With r²SCAN+rVV10, we obtain for the reaction SiH4(g) → SiH3* + H* (dissociative adsorption) at the two atoms of one dimer (bare Si and bare Si) on 3C-SiC(001) (2×1), H-covered apart from the site (1.52 nm² cell) a zero-point energy correction to the activation energy from the adsorbed state of -0.03 eV, a ZPE(TS) − ZPE(separated reactants) of 0.04 eV, a change in the pre-reaction adsorption energy on including ZPE of 0.07 eV and a ΔE_ZPE of the product state, referenced to the separated reactants of 0.11 eV.

Calculations on the etch step CH3F(g) → CH3 (on 1 O) + F (on 3 La), with the surface's La-O formed (CH3F breaking its C-F bond) on hexagonal La2O3, clean (0001) surface (1.20 nm² cell) with r²SCAN+rVV10 yield a ZPE correction to the activation energy from the adsorbed state of -0.06 eV, a ΔZPE (separated reactants → TS) of -0.03 eV, a ZPE(adsorbed reactant state) − ZPE(separated reactants) of 0.03 eV and a vibrational zero-point correction to the product energy with respect to the infinitely separated reactants of 0.04 eV.

With r²SCAN+rVV10, we obtain for the reaction SiHCl2* → SiCl2* + H* (decomposition of an adsorbed fragment; the group's H moves to a surface Si atom that is three or more bonds from its site, and its Si atom bonds to a surface Si atom that is two bonds from its site) at the two atoms of one dimer (Si-SiHCl2 and Si-H) on otherwise clean Si(001)-2×1 (2.36 nm² cell) (remark: the reference surface relaxed to a lower form) a ZPE contribution to the activation energy of -0.08 eV.

Calculations on the ligand transfer F* + SiBr4 → Br* + SiFBr3, which hands Br to a top In atom (originally bonded to 6 F) on InF3 surface with (01-12) orientation (1.17 nm² cell) with r²SCAN+rVV10 yield a zero-point correction to the activation barrier from the adsorbed state of -0.01 eV, a ΔZPE of the transition state relative to the separated reactants of 0.00 eV, a ZPE contribution to the adsorption energy of the unreacted adsorbed state of 0.01 eV and a zero-point contribution to the reaction energy with reactants and products both at infinite separation of 0.01 eV.

Calculations on the reaction Ta-N-H* + BCl3 → Ta-N-BCl2* + HCl (next cycle's ligand exchange; following N-H* + TaCl5 → N-TaCl4* + HCl and then N-TaCl4* + NH3 → N-TaCl3(NH2)* + HCl and then N-TaCl3(NH2)* + NH3 → N-TaCl2(NH2)2* + HCl and then N-TaCl2(NH2)2* + NH3 → N-TaCl(NH2)3* + HCl and then N-TaCl(NH2)3* + NH3 → N-Ta(NH2)4* + HCl; the grafted Ta is bonded to one NH of the surface) on β-Si3N4(0001) with 6.0 NH2 and 6.0 NH per nm² (1.50 nm² cell) with r²SCAN+rVV10 yield a zero-point energy correction to the activation barrier from the adsorbed state of -0.07 eV, a ΔZPE (separated reactants → transition state) of -0.04 eV, a vibrational zero-point contribution to the adsorption energy ΔE_ads in the pre-reaction complex of 0.03 eV and a zero-point contribution to the reaction energy, with reactants and products each at infinite separation of -0.09 eV.

With r²SCAN+rVV10, we obtain for the etch step CH3F(g) → CH3 (on 1 Zr) + F (on 1 Zr) (CH3F breaking its C-F bond) on bare ZrN(100) (1.36 nm² cell) a zero-point correction to the activation barrier from the adsorbed state of -0.11 eV, a ΔZPE of the transition state relative to the separated reactants of -0.06 eV, a ZPE contribution to the adsorption energy of the unreacted adsorbed state of 0.04 eV and a zero-point contribution to the reaction energy, referenced to the separated reactants and taken to the product of -0.10 eV.

With r²SCAN+rVV10, we obtain for the etch step *Ga + *OH + HF(g) + NH3(g) → *Ga-F + H2O(g) + NH3(g) (HF turning OH into H2O, with NH3 as the proton's relay) on GaN (0001) face bearing H2O on one in four first-layer Ga atoms and OH on all the others (1.05 nm² cell) (remark: the polar slab has an unscreened field; the saddle covers only a later part of the step; the saddle may be that of another motion; the surface is metastable, as it has a lower form) a zero-point correction to the activation barrier (from an intermediate) of -0.07 eV and a ΔZPE of the transition state relative to the separated reactants of 0.27 eV.

Calculations on the reaction O-SiMe(NMe2)2* + NH3 → O-SiMe(NH2)(NMe2)* + HNMe2 (co-reactant's ligand exchange; following O-H* + SiMe(NMe2)3 → O-SiMe(NMe2)2* + HNMe2; the grafted Si is bonded to one O of the surface) on (101) surface of α-cristobalite SiO2 with 4.9 Q³ silanols per nm² (1.63 nm² cell) with r²SCAN+rVV10 yield a zero-point energy correction to the activation barrier from the adsorbed state of 0.05 eV, a ΔZPE (separated reactants → transition state) of 0.15 eV, a vibrational zero-point contribution to the adsorption energy ΔE_ads in the pre-reaction complex of 0.10 eV and a zero-point contribution to the reaction energy, with reactants and products each at infinite separation of 0.11 eV.